MnCo3Si4 in R3, temperature: 1600; PET-OMat; difference between the largest and the smallest expansion along the cell's axes, from 300 K to 1600 K, in dynamics under a universal potential: 1.8 10⁻⁶/K
Sc₅Ti₃N₈ in R3̄m, temperature: 1600; PET-MAD; difference between the largest and the smallest expansion along the cell's axes, from 300 K to 1600 K, in dynamics under a universal potential: 0.7 10⁻⁶/K